Within r2SCAN+rVV10, Fd-3m Pd13Te3(100) on P63/mmc VP(10-10) is found to have an ideal work of separation (W_sep) of 3.03 J/m2, a d_min (film–substrate) of 2.31 Å and a work function of Pd13Te3 minus that of VP of -0.14 eV.